low-density amorphous InGaZnO4 (4.75 g/cm³), O vacancy holding one H (charge 0; as H on metal; the missing O was bonded to 2 In and 1 Ga; nearest metals Ga at 1.8 Å, In at 2.2 Å, In at 2.4 Å, Ga at 3.3 Å and Zn at 3.3 Å)
functional: r2SCAN
remark: not checked against measurements; a learned potential made the glass; it may ionize in a larger cell; this form is never the stable one in HSE06
standard deviation of the full EPR spectrum due to In, Ga and H hyperfine splittings: 127.7 mT
overall ESR hyperfine broadening from In, Ga and H nuclei (standard deviation σ, single dominant nucleus excluded): 92.6 mT
participation ratio P of the spin distribution (~170-atom cell, whole cell = 1): 0.045

diamond (100) surface, initially bare with (2×1) symmetric dimers, with 7.9 × 10¹⁴ F atoms/cm² adsorbed, 1.01 nm² cell
functional: r²SCAN+rVV10
remark: r2SCAN+rVV10's magnetism here may be an artefact; this method missed its lab check on level shifts
valence band maximum of the slab relative to vacuum: -7.45 eV
LUMO energy of the slab with respect to the vacuum level: -4.76 eV

one aluminum atom on an unsupported 1T-phase PtSe2 monolayer with one selenium vacancy on the upper side
functional: HSE06+rVV10 on r²SCAN+rVV10 geometries
remark: not checked against measurements; may not be converged; leaving the opening costs more
energy barrier for penetration through the sheet from above, measured from the landing site: 2.83 eV
energy barrier for penetration through the sheet from below, measured from the landing site: 0.18 eV

an O vacancy near the interface of amorphous ZrO2 on amorphous Al2O3, 0.6 Å into the amorphous ZrO2 from interface 1, total charge +1, reaction: H in the O vacancy → the vacancy + H on a nearby anion
functional: r²SCAN + transition-state theory with a kT/h prefactor
remark: one path at one site in one model; not checked against measurements
log₁₀ of the forward reaction rate (s⁻¹) including zero-point energy at 125 °C: -20.0
log₁₀ of the forward reaction rate (s⁻¹) including zero-point energy at 400 °C: -6.3
log10 k_r (s⁻¹, ZPE-corrected, T = 125 °C): 7.5
log10 k_r (s⁻¹, ZPE-corrected, T = 400 °C): 10.0

stepped Ru(10-15) with one Ru atom at a depth of 2.3 Å replaced by I
functional: RPBE on rescaled rev-vdW-DF2 geometries
remark: the same calculation in rev-vdW-DF2 missed its lab check on pure metals; metastable, as a structure with a displaced host atom lies over 1 eV lower
substitution energy ΔE_sub (I source: HI gas minus 0.5 H2, Ru sink: solid Ru): 3.90 eV
energy change on moving the impurity to this site from an equivalent site 3.9 Å below the surface: -0.21 eV

reaction Mo((CH3)3CN)2(CH3NCH2)(N(CH3)2)* → Mo((CH3)3CN)2(N(CH3)2)* + CH3NCH2* on Mo(110)
functional: rev-vdW-DF2
remark: this method puts whole depositions too far uphill
reaction energy E_rxn, non-interacting separate adsorbates: -0.96 eV

gaseous C2F, name: fluoroethynyl radical
functional: r²SCAN-D4//ωB97X-D3(BJ)
remark: this method's mean absolute error is over its lab check's limit
EA_adiab: 2.99 eV

gaseous HfCl2(NH2)2, name: diamidodichlorohafnium
functional: binary-encounter-Bethe (BEB) theory on Hartree-Fock orbitals with an ωB97M-V threshold
remark: not checked against measurements; Hartree-Fock's electronic state may differ from DFT's
Maxwellian EII rate coefficient at kT_e = 2 eV: 2.8e-16 m³/s
Maxwellian EII rate coefficient at kT_e = 3 eV: 2.6e-15 m³/s
Maxwellian EII rate coefficient at kT_e = 5 eV: 1.9e-14 m³/s
Maxwellian EII rate coefficient at kT_e = 10 eV: 1e-13 m³/s